Formula  Symmetry  Method  Remark  Result
C14 ZrFe2  -  r2SCAN meta-GGA  -  absorption cross section per unit volume of a small sphere in water from 400 to 700 nm 13 μm²/μm³; absorption cross section per unit volume of a small sphere in water from 700 to 1350 nm 3.6 μm²/μm³
Cs2MgBr3Cl  Immm  HSE06 hybrid DFT  -  calculated smallest direct gap 5.46 eV; calculated electronic band gap E_g with SOC included 5.26 eV
Fe2Pd8Au  Immm  r2SCAN meta-GGA  -  plasma frequency ω_p 3.92 eV; root-mean-square Fermi velocity 4.42 ×10⁵ m/s; λ × ρ_0 17.0 ×10⁻¹⁶ Ω m²; lowest free-carrier plasma energy 3.71 eV; Drude plasma energy (maximum over directions) 4.28 eV; ρ_0λ along the best axis 14.4 ×10⁻¹⁶ Ω m²
IrAg2Zn5  I4/mmm  r2SCAN meta-GGA  -  ε_2^inter(0.5 eV) 60; ε_2^inter(0.75 eV) 48; ε_2^inter(1 eV) 29; ε_2^inter(1.25 eV) 24; ε_2^inter(1.5 eV) 21; ε_2^inter(2 eV) 15
Zr2CoN  Cmcm  r2SCAN meta-GGA  With all its spins parallel, the crystal lies 16 meV per spin above this order in r2SCAN, which is far less than in the model. So its spins don't follow the model, and none of these values can be relied on  mean Co spin magnetic moment including the spin polarization it induces 0.87 μB
K5RhO4F2  Amm2  r2SCAN meta-GGA  -  NN Rh–O separation 1.82 angstrom; NN K–O separation 2.57 angstrom; NN K–F separation 2.60 angstrom
ScPd8Te2  Immm  r2SCAN meta-GGA  -  unscreened Drude ħω_p 3.14 eV; lowest bare plasma energy over all polarisations 2.68 eV; lowest plasmon energy 11.27 eV; solar absorptance α_s (opaque) 45 %; luminous transmittance of a 10 nm thick film 24 %; energy width ΔE of the hyperbolic window 0.00 eV
K3Ac3HfS8  R-3m  r2SCAN+rVV10  -  E_f -2.09 eV/atom
Sc5InGa3  P6_3/mcm  r2SCAN meta-GGA  -  average atomic basin volume of scandium from Bader analysis 13.1 Å^3; average atomic basin volume of indium from Bader analysis 25.8 Å^3; average atomic basin volume of gallium from Bader analysis 30.9 Å^3
CaRuAs2  P4/nmm  r2SCAN meta-GGA  -  g(E_F) 0.37 per eV per atom
Ta5WAs2  Immm  r2SCAN meta-GGA  -  ε_1 at 633 nm 2.1; imaginary part of the dielectric function at 633 nm 26
AgRuO3  R-3  HSE06 hybrid DFT  -  calculated smallest direct gap 1.61 eV
Sr2YbMoO6  P2_1/c  HSE06 hybrid DFT  -  calculated band gap E_g 1.23 eV
Mg5Pd4Pt  P4/mmm  r2SCAN meta-GGA  -  energy width ΔE of the hyperbolic window 0.00 eV; ⟨ε_2^inter⟩ (800–2500 nm) 16
Pd8Cu2Si  C2/m  r2SCAN meta-GGA  -  ε_2^inter(3 eV) 11; ε_2^inter(5 eV) 5.4
C12H28Cl2CuN4O10  P-1  HSE06 hybrid DFT  -  max. abs. magnetic moment per Cu atom (within atomic spheres) 0.66 μB
NaTlHgCl4  P21/m  r2SCAN+rVV10  -  Cl 3p-band center vs. VBM (occupied states) -1.64 eV
Rb2Sc2As2O  I4/mmm  r2SCAN+rVV10  -  oxygen electric field gradient (V_zz) -1.88 ×10²¹ V/m²; O quadrupolar asymmetry parameter η_Q 0.00; absolute value of the nuclear quadrupole coupling constant of oxygen 1.16 MHz; max. NQR freq. (O) 0.348 MHz
ScPtGa2  Cmcm  r2SCAN meta-GGA  -  absolute value of the nuclear quadrupole coupling constant of gallium 12.9 MHz; max. NQR freq. (Ga) 6.48 MHz
Mg3Pd2Au  P4/mmm  r2SCAN meta-GGA  -  absorption cross section per unit volume of a small sphere in water from 400 to 700 nm 25 μm²/μm³; absorption cross section per unit volume of a small sphere in water from 700 to 1350 nm 1.7 μm²/μm³
Sc2MgAl  P4/mmm  r2SCAN meta-GGA  -  absolute value of the nuclear quadrupole coupling constant of magnesium 3.80 MHz; max. NQR freq. (Mg) 1.14 MHz; aluminum electric field gradient (V_zz) -1.18 ×10²¹ V/m²; Al quadrupolar asymmetry parameter η_Q 0.00; absolute value of the nuclear quadrupole coupling constant of aluminum 4.17 MHz; max. NQR freq. (Al) 1.25 MHz
C5H11Cl2N3  P21  r2SCAN+rVV10 shifted to the HSE06 gap  -  photon energy at which the direct absorption coefficient reaches 1 μm⁻¹ 5.72 eV; calculated optical absorption onset relative to E_g 0.01 eV; photon energy at which the direct absorption coefficient reaches 10 μm⁻¹ 5.80 eV; α at 589 nm (direct transitions only) 0.00 per μm; theoretical maximum power conversion efficiency of a 0.5 μm thick solar cell from direct absorption 0.0 %
Na3LuBr6  P-31c  r2SCAN+rVV10 shifted to the HSE06 gap  -  static refractive index n(0) 1.76; ion-clamped dielectric constant 3.08; refractive index at a wavelength of 589 nm 1.79; long-wavelength birefringence 0.011; Δn at 589 nm 0.012; Abbe number 32
LaZn9Ga3  C2/m  r2SCAN meta-GGA  -  E_f -0.17 eV/atom